According to r2SCAN meta-GGA, YTa2Fe2 in I4/mmm has a N_4d(EF) of Y in states/(eV·Y atom) of 0.32, a N_5d(EF) of Ta in states/(eV·Ta atom) of 0.36 and a N_3d(EF) of Fe in states/(eV·Fe atom) of 0.43.